First-principles data

When an In atom (bonded to 5 O at 2.06 to 2.26 Å) in amorphous form of InGaZnO4 (non-defective cell, melt-quench realization 7) is calculated with r²SCAN (remark: such values missed their lab check, which had only other elements; a learned potential made the glass; the sign means little, as η is near 1), the quadrupole coupling constant C_Q of ¹¹⁵In is 260 MHz and the asymmetry parameter η of the electric field gradient tensor is 0.90.